{"formula": "freestanding (001)-oriented tetragonal ZrO2 (P42/nmc) thin film with a thickness of 6 cation layers", "case": "planes indexed in a 3.6 Å × 3.6 Å × 5.2 Å cell, peroxide-type O adatom coverage of 2 per 26 Å² cell on each face", "xc": "r2SCAN+rVV10", "remark": "not checked against measurements; rough", "energy of an S = 1 state with respect to the S = 0 state [eV]": 3.9}
{"formula": "a free-standing (110) film of 6 cation layers cut from tetragonal (P42/nmc) HfO2", "case": "indexed on a 3.6 × 3.6 × 5.2 Å cell, with 2 × (O added as a peroxide) on each face per 26 Å² cell", "xc": "r2SCAN+rVV10", "remark": "not checked against measurements; rough", "energy of an S = 1 state with respect to the S = 0 state [eV]": 3.1}
{"formula": "free-standing wurtzite (P6_3mc) GaN(0001) slab with 10 cation layers", "case": "without adsorbed species", "xc": "r2SCAN+rVV10", "remark": "not checked against measurements; unsure, as the film's gap is nearly or fully closed in r2SCAN+rVV10; rough", "energy of an S = 1 state with respect to the S = 0 state [eV]": 0.7}
{"formula": "a free-standing (0001) film of 7 cation layers cut from wurtzite (P63mc) AlN", "case": "bare", "xc": "r2SCAN+rVV10", "remark": "not checked against measurements; unsure, as the film's gap is nearly or fully closed in r2SCAN+rVV10; only metastable; rough", "energy of an S = 1 state with respect to the S = 0 state [eV]": 1.8}
{"formula": "free-standing Hf0.5Zr0.5O2 slab (parent phase: monoclinic P21/c, orientation: (001), cation layers: 6)", "case": "alternating Hf and Zr planes, 1 H2O adsorbed per 27 Å² cell on each surface", "xc": "r2SCAN+rVV10", "remark": "not checked against measurements; rough", "energy of an S = 1 state with respect to the S = 0 state [eV]": 4.8}